Simulation summary

With DFT (r2SCAN), we obtain for MgCdSe₂ (space group I4̄2d) a minimum optical phonon frequency ω_min at the Γ point (imaginary modes negative) of 53.58 cm⁻¹, a κ_l,avg (300 K) of 6.067 W m⁻¹ K⁻¹, a lattice contribution to the thermal conductivity normal to the c axis at room temperature of 5.958 W m⁻¹ K⁻¹, a κ_L along the c axis at room temperature of 6.285 W m⁻¹ K⁻¹ and a mean phonon thermal conductivity κ_ph at room temperature, excluding phonon-isotope scattering of 6.236 W m⁻¹ K⁻¹.

Calculations on In₅Al₃Sb₈ (space group Cm) with DFT (r2SCAN) yield a minimum optical phonon frequency ω_min at the Γ point (imaginary modes negative) of 31.57 cm⁻¹.

Calculations on HfSn₃S₃Se₅ (space group P3m1) (uniaxial strain ε = +1.5% along [112̄0]) with SevenNet-0+D3(BJ) (machine-learned potential) yield a minimum optical phonon frequency ω_min at the Γ point (imaginary modes negative) of 12.37 cm⁻¹.

With DFT (PBEsol), we obtain for Ti₂MoGa (space group P4/mmm) a minimum optical phonon frequency ω_min at the Γ point (imaginary modes negative) of 166.6 cm⁻¹, a ρ_ab (phonon-limited, 300 K) of 21.00 μΩ·cm, a ρ_ph(300 K) along c of 35.84 μΩ·cm, a dimensionless electron–phonon coupling λ_el-ph of 0.409 and an electronic MFP λ_e (T = 300 K) of 5.335 nm.

Calculations on VIr2Ni2 (space group C2/m) with PET-OMat-S (machine-learned potential) yield a minimum optical phonon frequency ω_min at the Γ point (imaginary modes negative) of 118.5 cm⁻¹.

Calculations on Hg₂GaAl (space group C2/m) with hybrid DFT (HSE06) yield a minimum optical phonon frequency ω_min at the Γ point (imaginary modes negative) of 43.66 cm⁻¹.

Calculations on AgGeP (space group R3m) with PET-OMAD-S (machine-learned potential) yield a minimum optical phonon frequency ω_min at the Γ point (imaginary modes negative) of 49.05 cm⁻¹.

With DFT (PBEsol), we obtain for LaAsO4 (space group I41/a) a minimum optical phonon frequency ω_min at the Γ point (imaginary modes negative) of 111.4 cm⁻¹, a mean electronic dielectric constant ε_∞ of 4.095, a directionally averaged long-wavelength refractive index of 2.023 and an optical birefringence (extraordinary minus ordinary) of -0.016.

Calculations on Mn₂AlGe (space group I4mm) (uniaxial strain ε = -1% along [110]) with SevenNet-l3i5 (machine-learned potential) yield a minimum optical phonon frequency ω_min at the Γ point (imaginary modes negative) of 82.34 cm⁻¹.

Calculations on HgCd₂Zn₃Te₆ (space group P3m1) with hybrid DFT (HSE06) yield a minimum optical phonon frequency ω_min at the Γ point (imaginary modes negative) of 19.33 cm⁻¹.

With DFT (r2SCAN), we obtain for BaCu2As2 (space group P4/nmm) a minimum optical phonon frequency ω_min at the Γ point (imaginary modes negative) of 57.11 cm⁻¹.

With DFT (r2SCAN), we obtain for Mo₂Ru (space group P3̄m1) a minimum optical phonon frequency ω_min at the Γ point (imaginary modes negative) of -49.65 cm⁻¹.